Computed values

CaLaRu2Sn2 (P4mm), under biaxial strain of +4.5% in the (001) plane | DFT (PBEsol) (remark: without LO-TO splitting) | highest-frequency Γ mode without LO–TO splitting: 194 cm-1
CdPb2As2 (R-3m) | DFT-LDA (remark: without LO-TO splitting) | highest-frequency Γ mode without LO–TO splitting: 163 cm-1
HfZrTiN3 (P-3m1) | DFT (PBEsol) (remark: without LO-TO splitting) | highest-frequency Γ mode without LO–TO splitting: 558 cm-1
W3SiGe5 (C2), [001]–[010] shear strain: +1.8% | PET-MAD-S 1.6 (machine-learned potential) (remark: without LO-TO splitting) | highest-frequency Γ mode without LO–TO splitting: 354 cm-1
MgCdHg4Te6 (P3m1), under biaxial strain of +1.5% in the (0001) plane | DFT (PBEsol) (remark: without LO-TO splitting) | highest-frequency Γ mode without LO–TO splitting: 249 cm-1
ordered MoGe0.5Si1.5 (P4/nmm) | DFT (PBEsol) (remark: without LO-TO splitting) | highest-frequency Γ mode without LO–TO splitting: 424 cm-1
Mg3Pt2ZnSi2 (P3m1) | PET-OMat-S (machine-learned potential) (remark: without LO-TO splitting) | highest-frequency Γ mode without LO–TO splitting: 332 cm-1
Cs2RbTlCl4 (I4/mmm), +2% [001] uniaxial strain | PET-OMAD-S (machine-learned potential) (remark: without LO-TO splitting) | highest-frequency Γ mode without LO–TO splitting: 131 cm-1